Simulation summary

* HgGa4Sb4Te (R3m), T = 300 K: r2SCAN+rVV10 lattice thermal conductivity within one 100 nm grain (a) 3.3 W/(m K), lattice thermal conductivity within one 100 nm grain (b) 3.3 W/(m K), lattice thermal conductivity within one 100 nm grain (c) 0.75 W/(m K)
* LiH2F3 (Pnma): r2SCAN+rVV10 highest phonon frequency 2926 cm-1, highest longitudinal phonon frequency at gamma 2926 cm-1, mean phonon frequency 699 cm-1, Debye temperature of the mean phonon frequency 1341 K, widest phonon gap 1094 cm-1, zero point energy 130.0 meV/atom
* Ni2Pt (Cmcm): DFT-PBEsol current weighted mean free path at 300 K 43 nm, currents spin polarisation towards the majority 68 %
* wurtzite GaSb, holes: HSE06 + SOC highest power factor over relaxation time (300 K) 2.9 ×10¹⁰ W/(m K² s), highest power factor over relaxation time (600 K) 9.5 ×10¹⁰ W/(m K² s), highest power factor over relaxation time (900 K) 18 ×10¹⁰ W/(m K² s)
* Ag2MgSiSe3S (Cm): DFT-r2SCAN (remark: signs depend on the cell's orientation) electrons' part of the Pockels coefficient (r51) 0.70 pm/V, electrons' part of the Pockels coefficient (r42) -0.84 pm/V, electrons' part of the Pockels coefficient (r13) 0.79 pm/V, electrons' part of the Pockels coefficient (r23) -0.93 pm/V, electrons' part of the Pockels coefficient (r11) -0.33 pm/V, electrons' part of the Pockels coefficient (r62) 0.16 pm/V
* Th3P4-type La3S4: DFT-r2SCAN resistivity at 300 K 360.0 μΩ cm [expt.: resistivity 350 μΩ cm (cubic, 300 K)]
* SrGa4O7 (Pmn21): DFT-r2SCAN refractive indices for light polarised (along a) 1.778, refractive indices for light polarised (along b) 1.773, refractive indices for light polarised (along c) 1.782
* Bi2NiO6 (P42/mnm): r2SCAN+U mean phonon frequency (Bi) 152 cm-1, mean phonon frequency (Ni) 214 cm-1, mean phonon frequency (O) 407 cm-1
* AuInO2 (R-3m), T = 300 K: DFT-r2SCAN frequency below which heat is carried in 100 nm grains (50%) 95 cm-1, frequency below which heat is carried in 100 nm grains (90%) 201 cm-1
* La2O2(SeO3) (Pc): DFT-r2SCAN largest Pockels coefficient 2.59 pm/V, largest n3r 18.3 pm/V, largest n3r over the permittivity along the field 0.98 pm/V
* LaCoTeO6 (P312): r2SCAN+U electronic permittivity 4.28, ionic permittivity 9.17, refractive index 2.07, birefringence 0.153, reflectance below the gap 0.121, electronic polarisability 14.5 Å³ per formula unit
* Gd2Mo2O7 (I41/a): r2SCAN+U percent change of axes for 1 percent of volume (a) 0.33, percent change of axes for 1 percent of volume (c) 0.34
* Mn3B7O13F (R3c): r2SCAN+U and HSE06 largest shear thickness coupling k2 1.6 %, largest clamped film e31f 0.35 C/m², largest harvesting figure 2.0 GPa
* In7AlP8 (F-43m), holes: r2SCAN + SOC highest power factor over relaxation time (300 K) 15 ×10¹⁰ W/(m K² s), highest power factor over relaxation time (600 K) 44 ×10¹⁰ W/(m K² s), highest power factor over relaxation time (900 K) 71 ×10¹⁰ W/(m K² s)
* Cu2NiSnO4 (P2/m), at 300 K: r2SCAN+U median speed (heat carriers along the best direction) 3.6 km/s, median lifetime (heat carriers along the best direction) 89 ps
* double perovskite Cs2NaYCl6, electron carriers: HSE06 + SOC Seebeck coefficient at 300 K (doping 1e+18 per cm³) -646 μV/K, Seebeck coefficient at 300 K (doping 1e+19 per cm³) -449 μV/K, Seebeck coefficient at 300 K (doping 1e+20 per cm³) -259 μV/K, Seebeck coefficient at 300 K (doping 1e+21 per cm³) -105 μV/K